| Formula | Space group | Case | Method | Result |
|---|---|---|---|---|
| Ni5Al | Cmmm | -4.5% uniaxial strain along [001], other dimensions held | MS-B86bl | mean density of states in a window of roughly ±0.2 eV centred on EF 0.709 states/eV per atom; spin polarization near the Fermi level -43.47 %; largest atomic spin magnetic moment 0.440 Bohr magnetons |
| AlCsC₂O₆ | R3̄ | - | SevenNet-0 (machine-learned potential) | average volume per atom 14 Å3/atom |